Ga diffusion along the Σ11 (113)[1-10] symmetric tilt grain boundary in fcc Rh by r2SCAN meta-GGA (remark: this method missed its lab check) → energy change on segregation from the lowest-energy site in bulk Rh (negative if energetically favourable) -0.17 eV